Formula & System & Theory & Remark & Lowest unoccupied level of the slab (after the step, with any gaseous product gone, relative to vacuum) [eV] \\
\hline
Si(100)-(2×1) with one Si–NH$_{2}$ and one Si–H on every dimer (same-side NH$_{2}$ ordering along the row) & reaction N-H* + SiH(NMe2)3 → N-SiH(NMe2)2* + HNMe2 (first ligand exchange), cell area 1.18 nm² & r2SCAN+rVV10 & its k-points omit Γ, so the gap may be too wide & -2.83 \\
dimerized Si$_{0.5}$Ge$_{0.5}$(100) with OH at the Si end and H at the Ge end of each dimer, on alternating sides of the row & etch step (*Ge)(*GeH)(*Si)Si(OH) + HF(g) + H2O(g) → (*GeH)(*Si)SiF(OH) + *GeH + H2O(g) (HF breaking the Si-Ge back bond, with H2O as the proton's relay), Si site with initial bond lengths Si–O 1.66 Å, Si–Si 2.36 Å, Si–Ge 2.39 and 2.47 Å, cleavage of the 2.39 Å bond, 1.22 nm² surface cell & r2SCAN+rVV10 & its k-points omit Γ, so the gap may be too wide; one random arrangement of the alloy & -3.21 \\
α-cristobalite SiO$_{2}$(101) at a single-silanol coverage of 4.9 groups/nm² & etch step (*O)3Si(CH3) + HCl(g) → (*O)3SiCl + CH4(g) (HCl replacing CH3), cell area 1.63 nm² & HSE06-D3(BJ)//r2SCAN+rVV10 & - & -1.44 \\
Ge(100)-(2×1), with one H on each dimer atom & etch step (*Ge)2(*GeH)GeF + HF(g) + H2O(g) → (*Ge)(*GeH)GeF2 + *GeH + H2O(g) (HF breaking the Ge-Ge back bond, with H2O as the proton's relay), 1.28 nm² cell & r2SCAN+rVV10 & its k-points omit Γ, so the gap may be too wide & -4.05 \\